Simulation summary

We ran transition-state theory on optB88-vdW//r2SCAN+rVV10 on the reaction [C11H19O2]* + MoCl5 → Cl* + [C11H19O2]MoCl4 at a full inhibitor layer of 2,2,6,6-tetramethyl-3,5-heptanedione (enol) (bound by Hthd + OH* → C11H19O2* + H2O; 1.4 per nm²) on amorphous SiO2 with 4.1 OH per nm² (1.45 nm² cell, gas at 10 Pa) (remark: not checked against measurements; from a constrained structure, not a true saddle; one patch of a glass that a learned potential made; the reference layer relaxed to a lower form; the slab has a lower form; with estimated vibrations) and found that its lg(k/s⁻¹) for the reaction starting from the adsorbed state, 400 °C is -18.1. We ran r²SCAN on an O atom (bonded to 2 In and 2 Zn; 3.70 Å from the defect) at an O vacancy holding one H (charge -1; as H on metal; the missing O was bonded to 3 In; nearest metals In at 1.6 Å, In at 2.1 Å, In at 2.2 Å, Ga at 2.9 Å and Ga at 3.5 Å) in a-InGaZnO4 (cooling rate 3 K/ps) (remark: not checked against measurements; a learned potential made the glass; metals trap two of the electrons, and in HSE06 such forms are almost never as stable as charge +1; without the cell's charged background, about 0.2 eV higher per unit of positive charge; with the core hole its sign may differ) and found that its initial-state O 1s core-level binding energy shift relative to the O average in the defect-free film is -0.53 eV and its initial-state contribution to the O 1s binding energy shift, referenced to the same atom with no defect present is -0.33 eV. We ran r2SCAN+rVV10 on HfO2 in the monoclinic P21/c structure with 1.56% O-site vacancies, uncompensated (stress-free, Hf32O63 cell) (remark: not checked against measurements) and found that its ⟨ε^S⟩, static relative permittivity is 17.3, its mean high-frequency relative permittivity is 4.73, its ε_min^S (static, smallest principal value) is 14.1, its ε2^S (static, ε1^S ≤ ε2^S ≤ ε3^S, principal values) is 18.1 and its ε_max^S (static, largest principal value) is 19.9. We ran B3LYP-D4/C-PCM on the fifth intermediate in the aqueous cleavage of the Si-N bond of Si(NH2)2F-NHSiH3 (a cluster model of silicon nitride) by water (helped by H2SO4) (3 further explicit waters, etchant at 1 mol/L, its parts already together, associative path; at this point: adduct) and found that its internuclear distance of the scissile Si–N bond to the leaving group is 1.936 Å. We ran r2SCAN+rVV10 on the reaction Si-H + HF → Si-F + H2 of one molecule with one Si-H bond in amorphous hydrogenated silicon with 10 at.% hydrogen content (simulated as H12Si108) (at one 1.49 Å bond picked for a low transition state, with the attacked Si bonded to H at 1.49, H at 1.49, Si at 2.30 and Si at 2.30 Å, and the leaving H to Si at 1.49 Å, the 1st of 2 such) (remark: a learned potential made the glass; other bonds change too; some cells of the glass have a lower form; the highest of 2 saddles) and found that its zero-point correction to ETS, with the free gas and the empty glass as reference is -0.02 eV. When gaseous GeH4 is calculated with ωB97X-D3(BJ), the μ is 0.00 D. We ran r2SCAN+rVV10 on FE Hf0.5Zr0.5O2(111) (Pca2_1) between (111)-oriented vanadium plates with no voltage across them (6 cation planes thick, ordered alloy, bcc V strained to fit the film, abrupt single-domain model, polarization counted from cubic fluorite, planes counted from the interface that the polarization points away from) (remark: not checked against measurements; an electrode reconstructed) and found that its PDOS of cation plane 1 at the Fermi level is 0.11 per eV per cation, its PDOS of cation plane 2 at the Fermi level is 0.0056 per eV per cation, its PDOS of cation plane 3 at the Fermi level is 0.00036 per eV per cation, its PDOS of cation plane 4 at the Fermi level is 0.00043 per eV per cation, its PDOS of cation plane 5 at the Fermi level is 0.0081 per eV per cation and its PDOS of cation plane 6 at the Fermi level is 0.14 per eV per cation. When the gas-phase reaction InMe2(NEtMe) → InMe2(NHMe) + C2H4 is calculated with transition-state theory on CCSD(T)//PBE0-D3(BJ) (remark: not checked against measurements), the log10(k∞/s⁻¹) at 200 °C is -15.9, the log10(k∞/s⁻¹) at 300 °C is -10.8 and the log10(k∞/s⁻¹) at 400 °C is -7.2. When electron-impact cracking of MoO3 gas to MoO2⁺ + O + 2e⁻ is calculated with r2SCAN-D4//ωB97X-D3(BJ) (remark: not checked against measurements), the thermochemical threshold Eth(0 K) is 14.72 eV. We ran r²SCAN on an O atom (bonded to 1 Ga and 3 Zn; 3.18 Å from the defect) at an O vacancy holding one H (charge -1; as H on metal; the missing O was bonded to 1 Ga and 3 Zn; nearest metals Ga at 1.7 Å, Zn at 2.0 Å, Zn at 2.7 Å, Zn at 3.1 Å and Zn at 3.2 Å) in a-InGaZnO (In:Ga:Zn = 1:3:6) (remark: such values missed their lab check; a learned potential made the glass; it may ionize in a larger cell; metals trap two of the electrons, and in HSE06 such forms are almost never as stable as charge +1) and found that its ¹⁷O NMR quadrupolar coupling parameter C_Q is -2.52 MHz and its quadrupolar asymmetry parameter ηQ is 0.25. We ran r²SCAN on a substitutional phosphorus impurity at the silicon site complexed with a silicon vacancy defect in beta-silicon nitride [P63/m] (charge -3, atom: N with 1 P at 1.50 Å and 1 Si at 1.64 Å, 1.5 Å from the defect) and found that its N Bader charge q (ground state) is -2.14 e and its Δq_Bader(N) relative to the pristine bulk is 0.17 e. We ran HSE on V_O defect in the interface region of HfO2 on Si(001) (6.6 Å into the amorphous HfO2 from interface 2, the lower (001) face of Si against HfO2, at a site bonded to 3 Hf) (remark: one site in one model; a metastable level; this method missed its lab check) and found that its thermodynamic transition level ε(+1/0) relative to the Si valence band maximum is 1.11 eV, its trap level depth Ec − Et for the +1/0 transition, relative to Ec of silicon is 0.01 eV, its (+1/0) charge transition level above the a-HfO2 VBM is 3.76 eV and its trap depth below the conduction band of amorphous HfO2, +1/0 transition is 1.80 eV.